We ran r2SCAN+rVV10 on monoclinic SrSn2Cl6·5H2O (space group No. 15) and found that its mean Bader basin volume (Sr) is 16.6 Å³, its mean Bader basin volume (Sn) is 23.6 Å³, its mean Bader basin volume (O) is 16.7 Å³, its mean Bader basin volume (H) is 2.2 Å³ and its mean Bader basin volume (Cl) is 30.6 Å³.

When rhombohedral Ca3In2(SeO3)6 (space group No. 167) is calculated with r²SCAN, the mean Bader basin volume (Ca) is 12.2 Å³, the mean Bader basin volume (In) is 11.4 Å³, the mean Bader basin volume (Se) is 16.3 Å³ and the mean Bader basin volume (O) is 15.2 Å³.

When orthorhombic CsRbSbF5 (space group No. 63) is calculated with r²SCAN, the mean Bader basin volume (Cs) is 33.3 Å³, the mean Bader basin volume (Rb) is 26.7 Å³, the mean Bader basin volume (Sb) is 20.7 Å³ and the mean Bader basin volume (F) is 16.4 Å³.

When cubic Au4GeBi (space group No. 216) is calculated with r²SCAN, the mean Bader basin volume (Au) is 19.8 Å³, the mean Bader basin volume (Ge) is 20.4 Å³ and the mean Bader basin volume (Bi) is 23.9 Å³.

We ran r2SCAN+rVV10 on monoclinic La6As2PTe3 (space group No. 12) and found that its mean Bader basin volume (La) is 23.7 Å³, its mean Bader basin volume (As) is 35.6 Å³, its mean Bader basin volume (P) is 33.5 Å³ and its mean Bader basin volume (Te) is 42.4 Å³.

We ran r2SCAN+U on triclinic Gd2MgCrO6 (space group No. 2) and found that its mean Bader basin volume (Gd) is 14.3 Å³, its mean Bader basin volume (Mg) is 4.3 Å³, its mean Bader basin volume (Cr) is 6.5 Å³ and its mean Bader basin volume (O) is 12.1 Å³.

When orthorhombic YMgCu (space group No. 62) is calculated with r²SCAN, the mean Bader basin volume (Y) is 17.9 Å³, the mean Bader basin volume (Mg) is 11.2 Å³ and the mean Bader basin volume (Cu) is 34.2 Å³.

When orthorhombic Rh2Pt (space group No. 71) is calculated with r²SCAN, the mean Bader basin volume (Rh) is 13.6 Å³ and the mean Bader basin volume (Pt) is 15.6 Å³.

We ran r2SCAN+rVV10 on triclinic C10H10Br6CuN2 (space group No. 2) and found that its mean Bader basin volume (N) is 13.5 Å³, its mean Bader basin volume (H) is 5.3 Å³, its mean Bader basin volume (Cu) is 14.5 Å³, its mean Bader basin volume (C) is 10.2 Å³ and its mean Bader basin volume (Br) is 38.0 Å³.

When tetragonal LaY2SnC (space group No. 123) is calculated with r²SCAN, the mean Bader basin volume (La) is 23.5 Å³, the mean Bader basin volume (Y) is 18.0 Å³, the mean Bader basin volume (Sn) is 47.3 Å³ and the mean Bader basin volume (C) is 19.3 Å³.

When AgTaMoO6 (space group P-31c) is calculated with r²SCAN, the mean Bader basin volume (Ag) is 17.7 Å³, the mean Bader basin volume (Ta) is 9.1 Å³, the mean Bader basin volume (Mo) is 8.6 Å³ and the mean Bader basin volume (O) is 13.6 Å³.

When rhombohedral Ba7Ta2Nb4O21 (space group No. 166) is calculated with r²SCAN, the mean Bader basin volume (Ba) is 21.6 Å³, the mean Bader basin volume (Ta) is 9.2 Å³, the mean Bader basin volume (Nb) is 9.7 Å³ and the mean Bader basin volume (O) is 13.1 Å³.

We ran r²SCAN on orthorhombic Cu2Au4Ge (space group No. 65) and found that its mean Bader basin volume (Cu) is 11.3 Å³, its mean Bader basin volume (Au) is 19.8 Å³ and its mean Bader basin volume (Ge) is 13.7 Å³.

When triclinic RbPH2Cl8 (space group No. 2) is calculated with r2SCAN+rVV10, the mean Bader basin volume (Rb) is 27.3 Å³, the mean Bader basin volume (P) is 7.0 Å³, the mean Bader basin volume (H) is 3.7 Å³ and the mean Bader basin volume (Cl) is 28.9 Å³.

When rhombohedral KLi6IrO6 (space group No. 166) is calculated with r²SCAN, the mean Bader basin volume (K) is 17.4 Å³, the mean Bader basin volume (Li) is 2.9 Å³, the mean Bader basin volume (Ir) is 11.7 Å³ and the mean Bader basin volume (O) is 15.1 Å³.

When tetragonal Sc4MgHf (space group No. 123) is calculated with r²SCAN, the mean Bader basin volume (Sc) is 20.1 Å³, the mean Bader basin volume (Mg) is 28.3 Å³ and the mean Bader basin volume (Hf) is 35.3 Å³.